bixbyite Y₂O₃, Ca-Ge pair (Ca_Y–Ge_Y), charge +1, spin 1/2, on the Y site with 6 O at a mean 2.28 Å and the Y site with 6 O at a mean 2.28 Å, about C1 symmetry, nucleus: Y with 6 O at 2.19 to 2.43 Å, 2.29 Å from the atom with the most spin
functional: PBEsol on HSE06 geometries
remark: the isotropic part lacks core polarization
⁸⁹Y Fermi contact coupling a_iso: 5.27 MHz
⁸⁹Y dipolar hyperfine coupling constant T (A∥ = A_iso + 2T): 0.09 MHz